Relaxed structures from a DFT study of an adatom of Cl on the Se face on free-standing monolayer MoSSe (Janus 2H)

They can include metastable forms and reference structures, such as a clean host or a free molecule. Learned potentials proposed many of the starting structures, and made any amorphous part.

A slab (ClMo36S36Se36, charge -1), relaxed in HSE06:
109
Lattice="19.289 0 0 -9.6445 16.7047 0 0 0 19" pbc="T T F"
Cl 9.634 16.688 6.58
Se 0 1.847 9.196
Se 3.209 1.852 9.218
Se 6.425 1.855 9.223
Se 9.645 1.856 9.223
Se 12.864 1.855 9.223
Se 16.08 1.852 9.218
Se -1.603 4.634 9.218
Se 1.604 4.634 9.218
Se 4.82 4.636 9.223
Se 8.036 4.64 9.224
Se 11.253 4.64 9.224
Se 14.47 4.636 9.222
Se -3.214 7.422 9.22
Se 0 7.423 9.219
Se 3.215 7.422 9.22
Se 6.43 7.424 9.223
Se 9.645 7.426 9.224
Se 12.86 7.425 9.223
Se -4.824 10.21 9.221
Se -1.607 10.208 9.219
Se 1.608 10.208 9.219
Se 4.824 10.21 9.221
Se 8.039 10.213 9.223
Se 11.25 10.213 9.223
Se -6.432 12.999 9.219
Se -3.216 12.993 9.219
Se 0 12.993 9.219
Se 3.217 12.993 9.219
Se 6.433 12.999 9.219
Se 9.645 13 9.218
Se -8.044 15.781 9.196
Se -4.829 15.776 9.219
Se -1.61 15.777 9.221
Se 1.61 15.777 9.221
Se 4.83 15.776 9.219
Se 8.045 15.781 9.195
Mo 0 -0.001 10.886
Mo 6.427 -0.002 10.903
Mo 9.645 -0.002 10.903
Mo 12.862 -0.002 10.903
Mo -1.6 2.781 10.902
Mo 1.6 2.781 10.902
Mo 4.819 2.782 10.906
Mo 8.036 2.783 10.905
Mo 11.254 2.783 10.905
Mo 14.47 2.782 10.905
Mo -3.212 5.567 10.902
Mo 0 5.569 10.901
Mo 3.213 5.567 10.902
Mo 6.428 5.568 10.905
Mo 9.645 5.568 10.906
Mo 12.862 5.568 10.905
Mo -4.821 8.353 10.903
Mo -1.606 8.353 10.901
Mo 1.607 8.353 10.901
Mo 4.821 8.353 10.903
Mo 8.037 8.354 10.905
Mo 11.253 8.354 10.905
Mo -6.429 11.139 10.903
Mo -3.214 11.137 10.901
Mo 0 11.136 10.9
Mo 3.214 11.137 10.901
Mo 6.43 11.139 10.903
Mo 9.645 11.14 10.906
Mo -8.036 13.929 10.903
Mo -4.821 13.92 10.902
Mo -1.607 13.92 10.901
Mo 1.608 13.92 10.901
Mo 4.822 13.92 10.902
Mo 8.036 13.929 10.903
Mo -6.436 16.7 10.903
Mo 6.437 16.7 10.903
S 0 1.849 12.416
S 3.208 1.852 12.416
S 6.427 1.853 12.419
S 9.645 1.854 12.419
S 12.862 1.853 12.419
S 16.082 1.852 12.416
S -1.604 4.637 12.416
S 1.604 4.638 12.416
S 4.819 4.639 12.419
S 8.036 4.639 12.42
S 11.254 4.639 12.42
S 14.471 4.639 12.419
S -3.212 7.424 12.417
S 0 7.425 12.416
S 3.213 7.424 12.417
S 6.428 7.425 12.419
S 9.645 7.426 12.42
S 12.862 7.425 12.419
S -4.821 10.21 12.417
S -1.606 10.209 12.416
S 1.607 10.209 12.416
S 4.822 10.21 12.417
S 8.036 10.212 12.42
S 11.253 10.212 12.42
S -6.43 12.997 12.417
S -3.214 12.992 12.417
S 0 12.992 12.416
S 3.215 12.992 12.417
S 6.431 12.997 12.417
S 9.645 13.001 12.417
S -8.043 15.78 12.416
S -4.826 15.775 12.417
S -1.608 15.775 12.417
S 1.609 15.775 12.417
S 4.826 15.775 12.417
S 8.043 15.78 12.417

A slab (ClMo36S36Se36, charge +1, net moment 2 μB), relaxed in HSE06:
109
Lattice="19.289 0 0 -9.6445 16.7047 0 0 0 19" pbc="T T F"
Cl 8.443 15.526 6.681
Se 0.002 1.866 9.11
Se 3.217 1.856 9.116
Se 6.427 1.857 9.117
Se 9.642 1.86 9.118
Se 12.856 1.858 9.117
Se 16.065 1.866 9.112
Se -1.608 4.641 9.115
Se 1.606 4.642 9.114
Se 4.822 4.643 9.116
Se 8.037 4.64 9.118
Se 11.248 4.641 9.118
Se 14.463 4.646 9.116
Se -3.218 7.425 9.116
Se -0.001 7.428 9.115
Se 3.215 7.424 9.115
Se 6.427 7.424 9.116
Se 9.643 7.427 9.118
Se 12.859 7.425 9.117
Se -4.823 10.211 9.116
Se -1.607 10.208 9.115
Se 1.604 10.209 9.114
Se 4.82 10.209 9.114
Se 8.038 10.207 9.116
Se 11.25 10.207 9.116
Se -6.428 12.992 9.115
Se -3.217 12.993 9.116
Se -0.002 12.996 9.115
Se 3.214 12.993 9.114
Se 6.422 12.987 9.109
Se 9.65 12.985 9.11
Se -8.028 15.777 9.11
Se -4.821 15.78 9.116
Se -1.608 15.777 9.117
Se 1.601 15.778 9.116
Se 4.81 15.78 9.112
Se 8.042 15.774 9.16
Mo 0.014 0.01 10.795
Mo 6.432 -0.001 10.801
Mo 9.641 0.005 10.801
Mo 12.851 -0.001 10.8
Mo 16.059 0.009 10.8
Mo 1.609 2.786 10.798
Mo 4.821 2.789 10.801
Mo 8.032 2.784 10.801
Mo 11.252 2.785 10.801
Mo 14.464 2.792 10.8
Mo 17.677 2.781 10.797
Mo -3.214 5.568 10.799
Mo -0.001 5.573 10.798
Mo 3.211 5.568 10.799
Mo 6.431 5.568 10.8
Mo 9.642 5.573 10.802
Mo 12.854 5.569 10.801
Mo -4.824 8.357 10.8
Mo -1.611 8.352 10.799
Mo 1.609 8.352 10.798
Mo 4.82 8.357 10.799
Mo 8.033 8.351 10.801
Mo 11.254 8.352 10.801
Mo -3.212 11.136 10.799
Mo -0.002 11.141 10.799
Mo 3.211 11.135 10.798
Mo 6.429 11.136 10.798
Mo 9.646 11.14 10.801
Mo 12.855 11.135 10.8
Mo -8.036 13.921 10.797
Mo -4.823 13.925 10.799
Mo -1.611 13.92 10.8
Mo 1.609 13.921 10.799
Mo 4.822 13.926 10.797
Mo 8.036 13.904 10.795
Mo -6.432 16.702 10.801
S 0.001 1.862 12.316
S 3.215 1.856 12.316
S 6.425 1.856 12.319
S 9.642 1.86 12.319
S 12.859 1.856 12.317
S 16.068 1.86 12.319
S -1.606 4.638 12.315
S 1.603 4.641 12.316
S 4.821 4.645 12.318
S 8.037 4.64 12.319
S 11.247 4.641 12.319
S 14.465 4.646 12.318
S -3.218 7.424 12.317
S -0.001 7.428 12.316
S 3.215 7.424 12.316
S 6.425 7.424 12.318
S 9.643 7.429 12.319
S 12.861 7.424 12.319
S -4.823 10.213 12.317
S -1.606 10.208 12.317
S 1.604 10.208 12.316
S 4.82 10.212 12.316
S 8.037 10.208 12.316
S 11.249 10.208 12.318
S -6.429 12.992 12.315
S -3.219 12.992 12.317
S -0.001 12.996 12.316
S 3.217 12.992 12.314
S 6.425 12.99 12.316
S 9.645 12.995 12.318
S -8.039 15.776 12.319
S -4.822 15.78 12.318
S -1.606 15.775 12.318
S 1.601 15.776 12.317
S 4.817 15.781 12.319
S 8.038 15.776 12.305

A slab (ClMo36S36Se36, net moment 1 μB), relaxed in HSE06:
109
Lattice="19.289 0 0 -9.6445 16.7047 0 0 0 19" pbc="T T F"
Cl -0.104 1.778 6.65
Se 3.212 1.847 9.144
Se 6.419 1.848 9.15
Se 12.842 1.848 9.15
Se 16.049 1.847 9.144
Se -1.626 4.642 9.144
Se 1.598 4.642 9.144
Se -3.23 7.419 9.149
Se -0.014 7.418 9.149
Se 3.203 7.42 9.15
Se -1.621 10.201 9.15
Se 1.594 10.201 9.15
Se -6.442 12.982 9.149
Se -3.228 12.985 9.15
Se 6.414 12.982 9.15
Se -8.045 15.76 9.144
Se -4.835 15.768 9.149
Se -1.621 15.769 9.15
Se 4.807 15.768 9.149
Se 8.017 15.76 9.144
Se -0.015 1.847 9.2
Se 9.631 1.849 9.151
Se 4.811 4.634 9.151
Se 8.024 4.633 9.151
Se 11.238 4.633 9.151
Se 14.451 4.633 9.151
Se 6.417 7.417 9.151
Se 9.631 7.417 9.152
Se 12.845 7.417 9.151
Se -4.836 10.201 9.151
Se 4.809 10.201 9.151
Se 8.023 10.2 9.152
Se 11.238 10.2 9.151
Se -0.014 12.985 9.15
Se 3.2 12.985 9.15
Se 9.63 12.983 9.151
Se 1.593 15.769 9.15
Mo 1.609 2.785 10.829
Mo 4.811 2.775 10.832
Mo 8.024 2.777 10.834
Mo 11.237 2.777 10.834
Mo 14.45 2.775 10.833
Mo 17.653 2.784 10.829
Mo -0.014 5.559 10.83
Mo 3.201 5.564 10.832
Mo 6.417 5.561 10.834
Mo 9.631 5.561 10.834
Mo 12.845 5.561 10.834
Mo 16.06 5.564 10.832
Mo -1.622 8.345 10.832
Mo 1.594 8.345 10.832
Mo 4.809 8.345 10.834
Mo 8.023 8.345 10.834
Mo 11.238 8.345 10.834
Mo 14.452 8.345 10.833
Mo -3.229 11.129 10.833
Mo -0.014 11.129 10.833
Mo 3.201 11.129 10.833
Mo 6.416 11.128 10.834
Mo 9.631 11.128 10.834
Mo 12.846 11.128 10.833
Mo -4.836 13.912 10.832
Mo -1.621 13.913 10.833
Mo 1.594 13.913 10.833
Mo 4.808 13.912 10.832
Mo 8.02 13.911 10.833
Mo 11.241 13.911 10.832
Mo -6.445 16.698 10.83
Mo -3.228 16.697 10.832
Mo -0.014 16.697 10.833
Mo 3.2 16.697 10.832
Mo 6.417 16.697 10.831
Mo 9.63 16.68 10.829
S -0.014 1.848 12.337
S 3.204 1.848 12.349
S 6.417 1.848 12.349
S 9.631 1.848 12.349
S 12.844 1.848 12.349
S 16.057 1.848 12.349
S -1.623 4.635 12.348
S 1.595 4.635 12.349
S 4.808 4.632 12.348
S 8.023 4.632 12.35
S 14.453 4.632 12.348
S -3.229 7.418 12.348
S -0.014 7.415 12.346
S 3.201 7.418 12.349
S 6.416 7.417 12.35
S 12.846 7.417 12.35
S -4.836 10.201 12.349
S -1.621 10.201 12.348
S 1.593 10.201 12.348
S 4.808 10.201 12.349
S 11.238 10.201 12.35
S -6.442 12.984 12.348
S -3.229 12.985 12.348
S -0.014 12.985 12.348
S 3.201 12.985 12.349
S 6.414 12.984 12.349
S 9.631 12.985 12.348
S -8.05 15.766 12.348
S -4.837 15.769 12.346
S -1.621 15.769 12.348
S 1.593 15.769 12.349
S 4.809 15.769 12.347
S 8.022 15.766 12.349
S 11.238 4.632 12.35
S 9.631 7.417 12.35
S 8.023 10.201 12.35

A slab (ClMo36S36Se36, net moment 1 μB), relaxed in HSE06:
109
Lattice="19.289 0 0 -9.6445 16.7047 0 0 0 19" pbc="T T F"
Cl 8.038 15.774 6.649
Se 0.005 1.866 9.145
Se 16.069 1.866 9.145
Se 6.424 12.984 9.145
Se 9.651 12.983 9.145
Se -8.026 15.776 9.145
Se 4.812 15.776 9.145
Se 3.217 1.857 9.152
Se 6.43 1.857 9.152
Se 9.644 1.857 9.152
Se 12.857 1.857 9.152
Se -1.607 4.641 9.15
Se 1.609 4.643 9.15
Se 4.823 4.64 9.152
Se 8.037 4.64 9.153
Se 11.251 4.64 9.152
Se 14.465 4.643 9.151
Se -3.215 7.425 9.151
Se 0 7.425 9.151
Se 3.215 7.424 9.152
Se 6.43 7.423 9.152
Se 9.644 7.424 9.153
Se 12.859 7.424 9.152
Se -4.822 10.208 9.151
Se -1.607 10.208 9.151
Se 1.607 10.208 9.151
Se 4.821 10.206 9.15
Se 8.037 10.206 9.152
Se 11.254 10.206 9.151
Se -6.429 12.992 9.15
Se -3.214 12.992 9.151
Se 0 12.992 9.151
Se 3.214 12.992 9.15
Se -4.819 15.776 9.151
Se -1.607 15.777 9.152
Se 1.604 15.777 9.15
Se 8.037 15.777 9.201
Mo 0.015 0.008 10.83
Mo 6.43 0 10.835
Mo 9.644 0 10.835
Mo 16.06 0.009 10.83
Mo -1.607 2.783 10.831
Mo 1.607 2.787 10.833
Mo 4.823 2.784 10.835
Mo 8.037 2.784 10.835
Mo 11.251 2.784 10.835
Mo 14.467 2.788 10.833
Mo -3.215 5.569 10.833
Mo 0.001 5.569 10.833
Mo 3.215 5.569 10.835
Mo 6.43 5.568 10.835
Mo 9.644 5.568 10.835
Mo 12.859 5.569 10.835
Mo -4.822 8.352 10.834
Mo -1.607 8.352 10.834
Mo 1.607 8.352 10.834
Mo 4.822 8.352 10.835
Mo 8.037 8.351 10.835
Mo 11.252 8.352 10.835
Mo -6.429 11.136 10.833
Mo -3.215 11.137 10.834
Mo 0 11.137 10.833
Mo 3.215 11.136 10.833
Mo 6.427 11.135 10.833
Mo 9.648 11.135 10.833
Mo -8.038 13.921 10.832
Mo -4.821 13.921 10.833
Mo -1.607 13.92 10.834
Mo 1.607 13.921 10.833
Mo 4.824 13.921 10.831
Mo 8.037 13.904 10.83
Mo -6.427 16.703 10.833
Mo 3.212 16.703 10.833
S 0.002 1.859 12.35
S 3.214 1.856 12.349
S 12.86 1.856 12.349
S 16.073 1.859 12.35
S -1.607 4.639 12.347
S 1.607 4.642 12.35
S 14.467 4.642 12.35
S -3.214 7.424 12.349
S 0 7.424 12.349
S -4.822 10.209 12.35
S -1.607 10.208 12.349
S 1.607 10.209 12.349
S 4.821 10.208 12.35
S 8.037 10.209 12.349
S 11.253 10.208 12.35
S -6.43 12.993 12.347
S -3.215 12.992 12.349
S 0 12.992 12.349
S 3.216 12.993 12.347
S 6.428 12.99 12.349
S 9.646 12.99 12.35
S -8.034 15.777 12.35
S -4.821 15.776 12.35
S 1.606 15.776 12.35
S 4.819 15.777 12.349
S 8.037 15.777 12.338
S 6.43 1.856 12.351
S 9.644 1.856 12.351
S 4.822 4.64 12.351
S 8.037 4.64 12.351
S 11.252 4.64 12.351
S 3.214 7.425 12.35
S 6.43 7.424 12.351
S 9.645 7.424 12.351
S 12.86 7.425 12.35
S -1.607 15.776 12.35

A slab (ClMo36S36Se36, net moment 1 μB), relaxed in HSE06:
109
Lattice="19.289 0 0 -9.6445 16.7047 0 0 0 19" pbc="T T F"
Cl 8.266 15.667 6.654
Se 0.007 1.864 9.14
Se 3.22 1.855 9.146
Se 6.433 1.855 9.148
Se 9.646 1.855 9.148
Se 12.859 1.856 9.147
Se 16.072 1.865 9.14
Se -1.605 4.64 9.145
Se 1.612 4.642 9.145
Se 4.826 4.639 9.147
Se 8.04 4.639 9.148
Se 11.254 4.639 9.148
Se 14.468 4.642 9.146
Se -3.212 7.424 9.146
Se 0.003 7.424 9.145
Se 3.218 7.423 9.146
Se 6.433 7.422 9.147
Se 9.647 7.423 9.148
Se 12.862 7.423 9.147
Se -4.819 10.207 9.146
Se -1.604 10.207 9.146
Se 1.61 10.207 9.146
Se 4.824 10.205 9.145
Se 8.041 10.205 9.147
Se 11.257 10.205 9.146
Se -6.426 12.991 9.145
Se -3.211 12.991 9.146
Se 0.002 12.991 9.146
Se 3.217 12.991 9.145
Se 6.427 12.983 9.14
Se 9.654 12.982 9.14
Se -8.022 15.774 9.14
Se -4.816 15.775 9.146
Se -1.605 15.776 9.147
Se 1.606 15.775 9.146
Se 4.813 15.775 9.14
Se 8.043 15.774 9.194
Mo 0.018 0.005 10.823
Mo 6.433 -0.001 10.83
Mo 9.646 -0.001 10.83
Mo 16.061 0.008 10.825
Mo -1.605 2.781 10.826
Mo 1.61 2.786 10.827
Mo 4.826 2.783 10.83
Mo 8.04 2.783 10.831
Mo 11.254 2.784 10.83
Mo 14.469 2.786 10.828
Mo -3.213 5.567 10.828
Mo 0.004 5.567 10.828
Mo 3.218 5.567 10.829
Mo 6.432 5.567 10.83
Mo 9.647 5.567 10.831
Mo 12.861 5.568 10.83
Mo -4.819 8.351 10.829
Mo -1.604 8.351 10.828
Mo 1.61 8.351 10.828
Mo 4.825 8.351 10.829
Mo 8.04 8.351 10.83
Mo 11.255 8.351 10.83
Mo -6.426 11.134 10.829
Mo -3.212 11.135 10.829
Mo 0.003 11.135 10.829
Mo 3.218 11.134 10.828
Mo 6.43 11.134 10.828
Mo 9.65 11.134 10.829
Mo -8.035 13.92 10.827
Mo -4.818 13.919 10.829
Mo -1.604 13.919 10.829
Mo 1.61 13.92 10.828
Mo 4.827 13.92 10.826
Mo 8.042 13.903 10.824
Mo -6.424 16.702 10.829
Mo 3.214 16.702 10.828
S 0.004 1.856 12.343
S 3.217 1.855 12.344
S 6.432 1.855 12.346
S 9.647 1.855 12.346
S 12.862 1.855 12.344
S 16.075 1.858 12.344
S -1.604 4.637 12.342
S 1.61 4.64 12.344
S 4.825 4.639 12.346
S 8.04 4.639 12.346
S 11.254 4.639 12.346
S 14.469 4.641 12.345
S -3.212 7.423 12.344
S 0.003 7.423 12.344
S 3.217 7.423 12.345
S 6.432 7.423 12.346
S 9.647 7.423 12.346
S 12.863 7.423 12.345
S -4.819 10.207 12.345
S -1.604 10.207 12.344
S 1.61 10.207 12.344
S 4.824 10.207 12.344
S 8.04 10.208 12.344
S 11.256 10.207 12.345
S -6.427 12.992 12.343
S -3.212 12.991 12.345
S 0.003 12.991 12.344
S 3.219 12.992 12.342
S 6.432 12.989 12.343
S 9.649 12.989 12.345
S -8.032 15.775 12.345
S -4.818 15.774 12.345
S -1.605 15.775 12.346
S 1.609 15.775 12.345
S 4.822 15.776 12.344
S 8.04 15.775 12.332

A slab (ClMo36S36Se36, charge -1), relaxed in HSE06:
109
Lattice="19.289 0 0 -9.6445 16.7047 0 0 0 19" pbc="T T F"
Cl 9.633 14.854 6.642
Se -0.012 1.861 9.142
Se -6.444 13.001 9.142
Se 6.419 13.001 9.142
Se 9.632 12.996 9.126
Se -8.046 15.786 9.125
Se 8.021 15.786 9.125
Se 3.2 1.855 9.158
Se 6.415 1.862 9.163
Se 9.632 1.864 9.163
Se 12.849 1.862 9.163
Se 16.064 1.855 9.159
Se -1.62 4.645 9.153
Se 1.595 4.645 9.153
Se 4.81 4.645 9.159
Se 8.025 4.648 9.163
Se 11.239 4.647 9.163
Se 14.454 4.645 9.159
Se -3.229 7.431 9.155
Se -0.013 7.431 9.152
Se 3.204 7.431 9.154
Se 6.42 7.433 9.159
Se 9.632 7.435 9.163
Se 12.844 7.433 9.159
Se -4.837 10.217 9.153
Se -1.62 10.216 9.152
Se 1.595 10.216 9.152
Se 4.812 10.217 9.153
Se 8.031 10.222 9.158
Se 11.233 10.222 9.158
Se -3.229 13.001 9.153
Se -0.012 13.002 9.155
Se 3.204 13.001 9.153
Se -4.843 15.787 9.158
Se -1.623 15.785 9.159
Se 1.598 15.786 9.159
Se 4.818 15.787 9.159
Mo 3.197 0.004 10.849
Mo 6.415 0.005 10.843
Mo 9.632 0.005 10.842
Mo 12.849 0.005 10.843
Mo 16.067 0.004 10.849
Mo 19.277 -0.002 10.815
Mo 1.593 2.79 10.834
Mo 4.807 2.791 10.843
Mo 8.023 2.791 10.844
Mo 11.241 2.791 10.844
Mo 14.457 2.791 10.843
Mo 17.671 2.79 10.834
Mo -0.012 5.576 10.834
Mo 3.201 5.576 10.837
Mo 6.415 5.577 10.842
Mo 9.632 5.577 10.844
Mo 12.849 5.577 10.842
Mo 16.063 5.576 10.838
Mo -1.619 8.36 10.834
Mo 1.594 8.36 10.834
Mo 4.809 8.361 10.837
Mo 8.024 8.363 10.843
Mo 11.24 8.363 10.843
Mo 14.455 8.361 10.837
Mo -3.227 11.144 10.834
Mo -0.013 11.143 10.834
Mo 3.202 11.144 10.834
Mo 6.417 11.146 10.834
Mo 12.847 11.147 10.834
Mo 9.632 11.15 10.849
Mo -4.837 13.927 10.834
Mo -1.621 13.926 10.837
Mo 1.596 13.926 10.838
Mo 4.812 13.927 10.834
Mo 8.032 13.932 10.815
Mo 11.232 13.932 10.815
S -0.012 1.852 12.341
S 1.592 4.646 12.35
S -0.012 7.432 12.349
S -4.834 10.22 12.35
S -1.62 10.216 12.349
S 1.595 10.216 12.349
S 4.81 10.219 12.35
S -6.451 13.005 12.342
S -3.23 12.998 12.35
S 6.427 13.005 12.341
S 9.632 13.013 12.345
S -8.061 15.777 12.345
S 8.037 15.777 12.345
S 3.194 1.865 12.356
S 6.414 1.861 12.358
S 9.632 1.861 12.358
S 12.85 1.862 12.358
S 16.07 1.865 12.357
S -1.616 4.646 12.35
S 4.806 4.649 12.356
S 8.022 4.649 12.358
S 11.241 4.649 12.358
S 14.458 4.649 12.356
S -3.225 7.433 12.352
S 3.2 7.433 12.351
S 6.414 7.435 12.356
S 9.632 7.436 12.358
S 12.85 7.435 12.356
S 8.019 10.222 12.357
S 11.245 10.222 12.356
S -0.012 12.997 12.352
S 3.206 12.998 12.35
S -4.838 15.776 12.356
S -1.621 15.78 12.356
S 1.596 15.78 12.356
S 4.813 15.776 12.357

A slab (ClMo36S36Se36, charge +1), relaxed in rev-vdW-DF2:
109
Lattice="19.416 0 0 -9.708 16.8147 0 0 0 19" pbc="T T F"
Cl 8.073 15.893 6.863
Se 0.018 1.901 8.879
Se 3.249 1.875 8.889
Se 6.477 1.871 8.89
Se 9.704 1.871 8.89
Se 12.932 1.875 8.889
Se 16.163 1.901 8.879
Se -1.618 4.676 8.888
Se 1.626 4.685 8.886
Se 4.859 4.673 8.889
Se 8.09 4.671 8.892
Se 11.322 4.673 8.89
Se 14.554 4.685 8.886
Se -3.236 7.476 8.889
Se 0 7.476 8.889
Se 3.237 7.473 8.89
Se 6.473 7.468 8.89
Se 9.708 7.468 8.89
Se 12.944 7.473 8.89
Se -4.851 10.275 8.89
Se -1.618 10.276 8.892
Se 1.616 10.275 8.89
Se 4.846 10.262 8.887
Se 8.09 10.261 8.889
Se 11.335 10.262 8.887
Se 6.453 13.047 8.88
Se 9.728 13.046 8.88
Se -6.467 13.076 8.889
Se -3.234 13.077 8.89
Se -0.002 13.077 8.89
Se 3.232 13.076 8.889
Se -8.053 15.879 8.879
Se -4.838 15.88 8.886
Se -1.618 15.881 8.89
Se 1.602 15.88 8.887
Se 4.817 15.879 8.88
Se 8.09 15.881 9.09
Mo 0.065 0.038 10.59
Mo 6.477 0.003 10.599
Mo 9.704 0.003 10.599
Mo 16.116 0.037 10.591
Mo 1.624 2.816 10.594
Mo 4.86 2.806 10.598
Mo 8.09 2.804 10.6
Mo 11.32 2.806 10.598
Mo 14.557 2.816 10.594
Mo 17.798 2.797 10.593
Mo 0.004 5.606 10.596
Mo 3.241 5.607 10.598
Mo 6.474 5.604 10.6
Mo 9.707 5.604 10.6
Mo 12.939 5.607 10.599
Mo 16.177 5.606 10.596
Mo -4.854 8.407 10.598
Mo -1.618 8.406 10.599
Mo 1.619 8.407 10.598
Mo 4.855 8.402 10.599
Mo 8.09 8.4 10.598
Mo 11.325 8.402 10.599
Mo -3.236 11.21 10.599
Mo 0.001 11.21 10.599
Mo 3.237 11.206 10.597
Mo 6.463 11.198 10.595
Mo 9.718 11.198 10.595
Mo 12.943 11.206 10.597
Mo 8.09 13.938 10.591
Mo -4.851 14.015 10.596
Mo -1.618 14.013 10.598
Mo 1.615 14.015 10.597
Mo 4.859 14.015 10.594
Mo 11.322 14.014 10.594
Mo -6.457 16.812 10.594
Mo 3.222 16.812 10.595
S 0.013 1.884 12.137
S 3.242 1.871 12.127
S 6.475 1.87 12.135
S 9.706 1.87 12.135
S 12.939 1.871 12.128
S 16.169 1.884 12.137
S -1.617 4.668 12.125
S 1.623 4.677 12.131
S 4.857 4.671 12.135
S 8.09 4.671 12.135
S 11.323 4.672 12.135
S 14.558 4.677 12.132
S -3.236 7.472 12.133
S 0.001 7.472 12.132
S 3.237 7.473 12.134
S 6.473 7.47 12.135
S 9.708 7.47 12.135
S 12.944 7.473 12.134
S -4.855 10.275 12.133
S -1.618 10.276 12.133
S 1.619 10.275 12.133
S 4.851 10.268 12.132
S 8.09 10.269 12.128
S 11.329 10.268 12.132
S -6.474 13.079 12.126
S -3.236 13.079 12.133
S 0 13.079 12.133
S 3.238 13.079 12.126
S 6.465 13.06 12.137
S 9.715 13.06 12.137
S -8.071 15.884 12.137
S -4.846 15.881 12.132
S -1.618 15.881 12.134
S 1.611 15.881 12.132
S 4.835 15.883 12.137
S 8.091 15.881 12.084

A slab (ClMo36S36Se36, net moment 1 μB), relaxed in r2SCAN+rVV10:
109
Lattice="19.4219 0 0 -9.7109 16.8198 0 0 0 19" pbc="T T F"
Cl 8.526 15.637 6.672
Se 0.001 1.874 9.104
Se 3.236 1.869 9.11
Se 6.472 1.87 9.11
Se 9.708 1.871 9.11
Se 12.944 1.871 9.111
Se 16.179 1.878 9.107
Se -1.621 4.673 9.107
Se 1.618 4.675 9.107
Se 4.854 4.673 9.109
Se 8.091 4.673 9.11
Se 11.327 4.674 9.11
Se 14.563 4.676 9.109
Se -3.239 7.477 9.108
Se -0.002 7.477 9.106
Se 3.236 7.476 9.107
Se 6.473 7.477 9.109
Se 9.709 7.477 9.11
Se 12.945 7.477 9.109
Se -4.857 10.28 9.108
Se -1.62 10.28 9.108
Se 1.617 10.28 9.106
Se 4.853 10.278 9.107
Se 8.092 10.28 9.11
Se 11.329 10.279 9.11
Se -6.475 13.083 9.109
Se -3.239 13.083 9.108
Se -0.002 13.083 9.108
Se 3.235 13.084 9.107
Se 6.47 13.079 9.104
Se 9.715 13.075 9.106
Se -8.084 15.886 9.106
Se -4.855 15.886 9.11
Se -1.621 15.887 9.109
Se 1.613 15.887 9.109
Se 4.844 15.887 9.107
Se 8.096 15.884 9.17
Mo 0.013 0.005 10.8
Mo 3.238 -0.001 10.802
Mo 6.473 0.001 10.801
Mo 9.708 0.002 10.801
Mo 12.942 0 10.801
Mo 16.167 0.011 10.806
Mo 1.615 2.807 10.798
Mo 4.854 2.805 10.8
Mo 8.09 2.805 10.801
Mo 11.326 2.805 10.801
Mo 14.564 2.808 10.801
Mo 17.802 2.803 10.798
Mo -3.239 5.608 10.798
Mo -0.001 5.608 10.797
Mo 3.236 5.608 10.798
Mo 6.472 5.608 10.8
Mo 9.709 5.608 10.801
Mo 12.945 5.609 10.801
Mo -4.857 8.411 10.799
Mo -1.62 8.411 10.798
Mo 1.617 8.411 10.797
Mo 4.854 8.411 10.798
Mo 8.09 8.411 10.8
Mo 11.328 8.411 10.801
Mo -6.475 11.214 10.8
Mo -3.238 11.214 10.799
Mo -0.001 11.214 10.798
Mo 3.235 11.214 10.797
Mo 6.47 11.214 10.798
Mo 9.713 11.213 10.803
Mo -8.094 14.018 10.801
Mo -4.856 14.017 10.8
Mo -1.62 14.017 10.799
Mo 1.616 14.018 10.798
Mo 4.855 14.019 10.798
Mo 8.094 14.003 10.8
S 0 1.873 12.323
S 3.234 1.871 12.322
S 6.472 1.87 12.324
S 9.708 1.87 12.324
S 12.945 1.871 12.323
S 16.181 1.875 12.327
S -1.619 4.673 12.32
S 1.617 4.675 12.321
S 4.853 4.674 12.323
S 8.09 4.674 12.323
S 11.327 4.674 12.324
S 14.564 4.676 12.323
S -3.238 7.477 12.322
S -0.001 7.477 12.32
S 3.235 7.477 12.321
S 6.471 7.477 12.323
S 9.709 7.477 12.324
S 12.947 7.477 12.323
S -4.856 10.28 12.322
S -1.619 10.279 12.321
S 1.617 10.279 12.32
S 4.852 10.279 12.321
S 8.09 10.281 12.322
S 11.33 10.279 12.324
S -6.475 13.083 12.322
S -3.238 13.082 12.322
S -0.001 13.082 12.322
S 3.236 13.083 12.32
S 6.471 13.081 12.323
S 9.713 13.081 12.328
S -8.09 15.885 12.328
S -4.855 15.885 12.324
S -1.62 15.886 12.323
S 1.614 15.885 12.323
S 4.848 15.886 12.327
S 8.091 15.887 12.322
